Simulation summary

F$_7$RuXe [No. 14] was studied in r2SCAN+rVV10, where its electron density of states mass equals 25 m_e, its effective density of conduction states at 300 K equals 3.1e+21 per cm³, its distance to the next conduction band of its spin equals 0.00 eV, its hole density of states mass equals 33 m_e, its effective density of valence states at 300 K equals 4.8e+21 per cm³ and its distance to the next valence band of its spin equals 0.00 eV. Within r2SCAN+rVV10, cadmium dichloride (CdCl$_2$) [No. 164] is found to have an electron density of states mass of 0.38 m_e, an effective density of conduction states at 300 K of 5.8e+18 per cm³, a distance to the next conduction band of 2.59 eV, a hole mass of 2.3 m_e, a hole density of states mass of 24 m_e and an effective density of valence states at 300 K of 3e+21 per cm³.